PBEsol predicts that Ni4Hg3Si3 (space group Pm) has a DOS within ~0.2 eV of EF of 0.294 states/eV per atom. r²SCAN predicts that Ba2SbI (space group P4/mmm) ((001) in-plane biaxial strain of +0.8%) has a DOS within ~0.2 eV of EF of 0.106 states/eV per atom. LDA predicts that TaGe (space group F-43m) has a DOS within ~0.2 eV of EF of 0.812 states/eV per atom, an average Fermi velocity of 3.909 10⁵ m/s, an elastic modulus C11 of 110.0 GPa, an elastic modulus C12 of 98.80 GPa and an elastic modulus C44 of -15.44 GPa. rev-vdW-DF2 gives Re2S3Se (space group P3m1) (keeping the W2S3Se lattice) a DOS within ~0.2 eV of EF of 0.840 states/eV per atom, a spin polarization near the Fermi level of 9.18 % and a largest atomic spin magnetic moment of 0.233 μB. PBE predicts that Mo3Fe3GaGe (space group Pm) (keeping the Mo3Fe3SnGe lattice) has a DOS within ~0.2 eV of EF of 0.665 states/eV per atom, a spin polarization near the Fermi level of -2.04 % and a largest atomic spin magnetic moment of 2.326 μB. PBEsol predicts that NaSnNbBiO6 (space group F-43m) has a DOS within ~0.2 eV of EF of 0.177 states/eV per atom. r²SCAN predicts that Ti2CN (space group Pmmn) (-0.8% [010] uniaxial strain) has a DOS within ~0.2 eV of EF of 0.271 states/eV per atom, a total energy per atom referenced to zero strain of 1.165 meV/atom and a uniaxial stress σ (positive in tension) of -4.446 GPa. PBE predicts that CoAu2Ag (space group Pmm2) ((001) in-plane biaxial strain of +1.5%) has a DOS within ~0.2 eV of EF of 1.104 states/eV per atom, an average Fermi velocity of 2.650 10⁵ m/s, a spin polarization near the Fermi level of -70.63 %, a largest atomic spin magnetic moment of 1.831 μB, a total energy per atom referenced to zero strain of 5.111 meV/atom and a direction-averaged in-plane stress σip (positive for tension) of 2.063 GPa. LDA gives W4NbC5 (space group I4/mmm) a DOS within ~0.2 eV of EF of 0.475 states/eV per atom. PBE+SOC gives a freestanding sheet of HfTe2 a DOS within ~0.2 eV of EF of 0.318 states/eV per atom. r²SCAN gives Ba2GeMoO6 (space group P4/mmm) a DOS within ~0.2 eV of EF of 0.181 states/eV per atom, a spin polarization near the Fermi level of 55.15 % and a largest atomic spin magnetic moment of 0.673 μB. PBE gives WRh3 (space group P63/mmc) a DOS within ~0.2 eV of EF of 0.775 states/eV per atom. PBEsol predicts that TiMoN2 (space group P63/mmc) ((0001) in-plane biaxial strain of +1%) has a DOS within ~0.2 eV of EF of 0.427 states/eV per atom. rev-vdW-DF2 gives cubic ZrN a DOS within ~0.2 eV of EF of 0.335 states/eV per atom and an average Fermi velocity of 10.20 10⁵ m/s. PBEsol predicts that Ni4In3Al3 (space group P2/m) (+2.4% [100] uniaxial strain) has a DOS within ~0.2 eV of EF of 0.309 states/eV per atom. r²SCAN gives Al3Ni2 (space group R-3m) (+1% [0001] uniaxial strain) a DOS within ~0.2 eV of EF of 0.615 states/eV per atom. PBEsol gives TiNbCN (space group R3m) (shear strain of +2.25% between the [1-100] and [0001] directions) a DOS within ~0.2 eV of EF of 0.352 states/eV per atom. PBEsol gives CoPt3GeSi3 (space group Pm) a DOS within ~0.2 eV of EF of 0.286 states/eV per atom. LDA gives W2ZrTiN4 (space group Pmm2) a DOS within ~0.2 eV of EF of 0.483 states/eV per atom. PBEsol predicts that Hf2CSi (space group R-3m) ((0001) in-plane biaxial strain of +2%) (remark: doubtful: the k-mesh, or the interpolation on it, may be too coarse) has a DOS within ~0.2 eV of EF of 0.381 states/eV per atom and an average Fermi velocity of 5.615 10⁵ m/s. SCAN predicts that hexagonal TaB2 has a DOS within ~0.2 eV of EF of 0.322 states/eV per atom and an average Fermi velocity of 9.201 10⁵ m/s. r²SCAN+D3(BJ)-ATM predicts that GaS (space group P63/mmc) has a DOS within ~0.2 eV of EF of 0.268 states/eV per atom, an average Fermi velocity of 8.722 10⁵ m/s, a G_VRH of 48.54 GPa, a Young's modulus (Voigt–Reuss–Hill average) of 119.9 GPa and a ΔE (vs. R-3m phase) of 373.2 meV/atom. PBE predicts that delta′-NbN has a DOS within ~0.2 eV of EF of 0.204 states/eV per atom, a G_VRH of 197.0 GPa, a Young's modulus (Voigt–Reuss–Hill average) of 489.3 GPa, an elastic modulus C11 of 579.5 GPa, an elastic modulus C12 of 208.2 GPa and an elastic modulus C13 of 162.1 GPa. Measurements on NbN (hexagonal) find a Young's modulus of 480 GPa. Measurements on NbN (phase not stated) find a shear modulus of 156 GPa (isotropic average). SCAN predicts that SnNbMoSe6 (space group P3m1) has a DOS within ~0.2 eV of EF of 0.395 states/eV per atom. PBEsol predicts that W6CoCu (space group Pm-3) (remark: doubtful: the average over energy may be far from the value at the Fermi level itself, and can even change the other way) has a DOS within ~0.2 eV of EF of 1.068 states/eV per atom. PBE predicts that Ni2InSb (space group P21) has a DOS within ~0.2 eV of EF of 0.476 states/eV per atom. PBEsol gives FePtNi6 (space group Pmm2) a DOS within ~0.2 eV of EF of 1.319 states/eV per atom, a spin polarization near the Fermi level of -72.71 % and a largest atomic spin magnetic moment of 2.982 μB. r²SCAN predicts that TiCoNi2Al2 (space group Amm2) (at a pressure of 4 GPa) has a DOS within ~0.2 eV of EF of 0.593 states/eV per atom. LDA+SOC predicts that HfTaW2Si4 (space group Pmmm) has a DOS within ~0.2 eV of EF of 0.512 states/eV per atom. PBEsol predicts that Mg (space group R-3m) has a DOS within ~0.2 eV of EF of 0.399 states/eV per atom. r²SCAN gives Cu5NiSn2 (space group Pmm2) a DOS within ~0.2 eV of EF of 0.327 states/eV per atom. PBE gives AlNi (space group R-3m) (keeping the AlCu lattice) a DOS within ~0.2 eV of EF of 0.469 states/eV per atom, an average Fermi velocity of 5.628 10⁵ m/s and a largest atomic spin magnetic moment of 0.000 μB.